{"formula": "hexagonal Ca₂NI", "sg": "P6₃/mmc, no. 194", "case": "under biaxial strain of +3% in the (101̄0) plane", "xc": "r2SCAN", "volume [Å³/atom]": 24}
{"formula": "tetragonal Mg₂CuAlSe₄ (magnesium copper aluminum selenide)", "sg": "I4̄2m, no. 121", "xc": "DD-r²SCANH", "calculated band-gap energy [eV]": 3.3}